Simulation summary

B-Nb2O5 (C2/c), interstitial N
functional: DFT (r2SCAN)
remark: the guest may have taken a host atom's site; this charge state isn't settled
Bader charge of the N atom (defect charge +5): 0.94 e